DFT results

A neutral Y interstitial in YAuO2 (space group R-3m) (28-atom cell, from the pure elements) was studied in PBEsol, where its formation energy equals -2.1 eV.
GeIrSr2(110) (space group Amm2, No. 38) (thickness t = 9.5 Å) was studied in r²SCAN, where its mean nearest-neighbour distance equals 2.736 Å, its z_max − z_min of the slab's atomic positions equals 7.987 Å and its separation of the closest pair of atoms equals 2.360 Å.
Ge3Y2(001) (space group Immm, No. 71) (thickness t = 4.2 Å) was studied in r2SCAN+SOC, where its near-Fermi-level density of states (DOS, window half-width ≈ 0.2 eV) equals 1.027 states/eV per atom.
A neutral Mg vacancy (V_Mg) (5-fold site) in CaMg4Rh (space group Pmma, No. 51) (pure-element reservoirs, 24-atom supercell) was studied in r2SCAN+SOC (remark: doubtful: it includes the strain energy of another functional's geometry), where its formation energy equals 1.5 eV.
Within PBEsol, InLa5Se4 (space group I4/m, No. 87) is found to have a cell volume per atom of 29 Å^3/atom.
Within PBEsol, the (001) surface of TaW (space group P-1) (9.1 Å film) is found to have a surface energy σ of 2.9 J/m².
Within HSE06, a (100) thin film of InSc2Zr (~13 Å thick ({110} of the parent tetragonal lattice)) is found to have a calculated band gap of 0.0 eV.
The (100) surface of ZrNiSi (space group Imm2) (5.9 Å film) was studied in MS1, where its calculated band gap equals 0.0 eV.
Within PBEsol, Al3CoPd2 (space group P4/mmm, No. 123) is found to have a near-Fermi-level density of states (DOS, window half-width ≈ 0.2 eV) of 0.396 states/eV per atom, a DOS spin polarization near EF of 15.11 % and a largest local spin magnetic moment μ_spin of 0.426 μB.
The (11-20) surface of ScSH (space group P-6m2) (3.5 Å film) was studied in r²SCAN, where its EA equals 5.6 eV.
Within r²SCAN, Ba4C2N4Br2ICl (space group P1) is found to have a me* of 0.50 m_0.
Within LDA, a neutral Zr vacancy (V_Zr) (next to 12 Zr) in YZr11 (space group P6/mmm, No. 191) (Zr-rich limit, 36-atom supercell) (remark: doubtful: it includes the strain energy of another functional's geometry) is found to have a formation energy of 1.7 eV.
A neutral O vacancy (V_O) (site 2 of 3) in CaFe4O12Sr3 (space group P4/mmm, No. 123) (40 atoms/cell) was studied in HSE06 (remark: doubtful), where its total spin moment ms of the cell equals 34 μB.
AsSbSr3 (space group Pmmn, No. 59) was studied in PBEsol, where its me* equals 0.42 m_0.
A substitutional N impurity at the B site (N_B) (3-fold site) in B4CrFe2Mg (space group Pmmm, No. 47) (sublattice concentration 1/16) was studied in r2SCAN+rVV10 (remark: doubtful: the run may have ended in a false, metastable or unconverged electronic or spin state), where its near-Fermi-level density of states (DOS, window half-width ≈ 0.4 eV) equals 0.419 states/eV per atom, its DOS spin polarization near EF equals -5.96 % and its total spin moment ms of the cell equals 20.7 μB.
Within DD-r2SCANH, Cl substituting for F in LiScTl2F6 (space group Fm-3m) (1 in 18) is found to have a calculated largest energy gap near the Fermi level of 6.578 eV and a calculated energy of the lowest unoccupied state relative to the highest occupied state of 6.578 eV.
Within AM05, the (110) surface of AlN (space group P42/mnm) (9.4 Å film) is found to have an EA of 3.2 eV. In the lab, AlN (wurtzite, P63mc) shows an electron affinity of 1.9 eV (298 K).
Be4GeLi8Sn3 (space group P-43m, No. 215) was studied in PBEsol, where its cell volume per atom equals 14 Å^3/atom.
A two-dimensional crystal of ordered Hf0.75Ti0.25S2 (space group R-3m, No. 166) (2L) was studied in TASK, where its calculated band gap equals 1.3 eV.
A substitutional As impurity at the Se site (As_Se) in Cu2HfS2Se (space group P-1, No. 2) (sublattice concentration 1/4) was studied in HSE06 (remark: doubtful: it includes the strain energy of another functional's geometry), where its substitutional energy equals 1.7 eV.
The (11-20) surface of MgHgZn2S4 (space group R3m) (9.8 Å film) was studied in PBEsol, where its surface energy σ equals 0.4 J/m².
Within r²SCAN, a substitutional Zn impurity at the Ni site (Zn_Ni) (site 2 of 3) in Ga3Ni4SnSr2 (space group C222, No. 21) (sublattice concentration 1/12) is found to have a lattice parameter a of 6.108 Å, a unit cell dimension b of 6.141 Å, a cell length c of 9.895 Å, a mean dopant–neighbour distance over the 4 closest atoms of 2.525 Å and a ΔV_atom/V_atom of 1.195 %.
InPt3Rh(001) (space group Cmcm, No. 63) (thickness t = 3.9 Å) was studied in r²SCAN, where its surface energy σ equals 1.8 J/m².
CoRh2Se6 (space group C2/m, No. 12) was studied in PBEsol+DMFT, where its largest persistent d-electron local moment in the paramagnet equals 0.283 μB, its largest instantaneous d-shell magnetic moment equals 1.411 μB and its quasiparticle mass enhancement 1/Z equals 1.311.
Ba3CaCu2Pt6 (space group R3m, No. 160) was studied in PBEsol, where its longitudinal wave velocity of the polycrystalline aggregate equals 3.666 km s⁻¹, its transverse wave speed cT in a polycrystalline solid equals 1.825 km s⁻¹ and its Debye temperature from elastic constants equals 226.4 K.
A substitutional Mg impurity at the Si site (Mg_Si) in C2SiTi3 (space group P63/mmc, No. 194) (sublattice concentration 1/8) was studied in r²SCAN, where its lattice parameter a equals 3.074 Å, its cell length c equals 17.89 Å, its mean dopant–neighbour distance over the 6 closest atoms equals 2.813 Å and its ΔV_atom/V_atom equals 1.308 %.
Cd substituting for Al (7-fold site) in LaAl3Ge2 (space group P63/mmc) (1 in 18) was studied in PBEsol, where its near-Fermi-level density of states (DOS, window half-width ≈ 0.4 eV) equals 0.465 states/eV per atom.
A neutral Hf vacancy (site 1 of 2) in Hf3ZrCo4 (space group R-3m) (32-atom cell, from the pure elements) was studied in r2SCAN+rVV10 (remark: doubtful: it includes the strain energy of another functional's geometry), where its formation energy equals 3.6 eV.
A neutral C vacancy (V_C) (next to 5 Nb and 1 Ta) in C6Nb4TaTi (space group P1, No. 1) (pure-element reservoirs, 36-atom supercell) was studied in r²SCAN, where its formation energy equals 0.3 eV.
Within rMS-RPBEl, a substitutional Ni impurity at the Sn site (Ni_Sn) in chalcopyrite As2SnZn (space group I-42d, No. 122) (sublattice concentration 1/8) (remark: doubtful: it includes the strain energy of another functional's geometry) is found to have a substitutional energy of 1.4 eV.
D019 Ir3W was studied in HSE06, where its near-Fermi-level density of states (DOS, window half-width ≈ 0.4 eV) equals 0.451 states/eV per atom.
A substitutional Zr impurity at the Hf site (Zr_Hf) (site 2 of 3) in C6Hf3NbTa2 (space group P3m1, No. 156) (sublattice concentration 1/9) was studied in LDA, where its near-Fermi-level density of states (DOS, window half-width ≈ 0.4 eV) equals 0.261 states/eV per atom.